We ran MACE-MPA-0+D3(BJ) (machine-learned potential) on ordered Cs$_{0.5}$Rb$_{0.5}$KAuBi (space group No. 6) and found that its G$_{Hill}$ is 6.56 GPa, its polycrystalline Young's modulus (Hill) is 17.57 GPa, its maximum zone-centre phonon frequency ω$_{max}$ of the modelled cell is 151.3 cm-1, its enthalpy of mixing ΔH$_{mix}$ from the Pm end members CsK$_{3}$Au$_{2}$Bi$_{2}$ and CsRb$_{3}$Au$_{2}$Bi$_{2}$ is 3.544 meV atom⁻¹, its polycrystalline Poisson's ratio ν (Hill average) is 0.340 and its polycrystalline longitudinal elastic wave velocity v$_{l}$ is 2.096 km s⁻¹.
When PbAlBHfSe6 (space group R3) is calculated with MACE-MPA-0+D3(BJ) (machine-learned potential), the G$_{Hill}$ is 12.63 GPa, the polycrystalline Young's modulus (Hill) is 33.92 GPa, the maximum zone-centre phonon frequency ω$_{max}$ of the modelled cell is 579.9 cm-1, the polycrystalline Poisson's ratio ν (Hill average) is 0.343, the polycrystalline longitudinal elastic wave velocity v$_{l}$ is 2.943 km s⁻¹ and the isotropic aggregate V$_{S}$ is 1.438 km s⁻¹.
We ran GFN1-xTB (tight binding) on AsIn$_{6}$N$_{5}$ (space group No. 157) and found that its G$_{Hill}$ is 23.06 GPa, its polycrystalline Young's modulus (Hill) is 62.37 GPa, its elastic constant C$_{11}$ is 102.8 GPa, its elastic constant C$_{12}$ is 52.38 GPa, its elastic constant C$_{13}$ is 52.21 GPa and its elastic constant C$_{33}$ is 115.0 GPa.
We ran PET-MAD-S 1.6 (machine-learned potential) on FrS$_{2}$Sc (space group No. 194) and found that its G$_{Hill}$ is 25.27 GPa, its polycrystalline Young's modulus (Hill) is 65.45 GPa, its elastic constant C$_{11}$ is 90.25 GPa, its elastic constant C$_{12}$ is 37.54 GPa, its elastic constant C$_{13}$ is 25.98 GPa and its elastic constant C$_{33}$ is 121.1 GPa.
We ran PET-OMAD-S (machine-learned potential) on tetragonal PdO (space group P42/mmc) and found that its G$_{Hill}$ is 33.87 GPa, its polycrystalline Young's modulus (Hill) is 95.16 GPa, its elastic constant C$_{11}$ is 212.6 GPa, its elastic constant C$_{12}$ is 98.78 GPa, its elastic constant C$_{13}$ is 163.2 GPa and its elastic constant C$_{33}$ is 325.3 GPa.
When Ga$_{2}$MnNi$_{3}$ (space group No. 164) is calculated with SevenNet-0 (machine-learned potential), the G$_{Hill}$ is 31.44 GPa, the polycrystalline Young's modulus (Hill) is 87.95 GPa, the elastic constant C$_{11}$ is 210.4 GPa, the elastic constant C$_{12}$ is 136.6 GPa, the elastic constant C$_{13}$ is 91.60 GPa and the elastic constant C$_{33}$ is 242.7 GPa.
We ran GGA-PBEsol on BaCoAsO6 (space group P312) and found that its G$_{Hill}$ is 45.78 GPa, its polycrystalline Young's modulus (Hill) is 120.5 GPa, its elastic constant C$_{11}$ is 219.4 GPa, its elastic constant C$_{12}$ is 100.1 GPa, its elastic constant C$_{13}$ is 61.72 GPa and its elastic constant C$_{33}$ is 139.8 GPa.
When AgGaHg$_{2}$S$_{4}$ (space group No. 121) is calculated with PET-OMat-S (machine-learned potential), the G$_{Hill}$ is 17.83 GPa, the polycrystalline Young's modulus (Hill) is 48.16 GPa, the elastic constant C$_{11}$ is 68.25 GPa, the elastic constant C$_{12}$ is 47.22 GPa, the elastic constant C$_{13}$ is 46.78 GPa and the elastic constant C$_{33}$ is 65.83 GPa.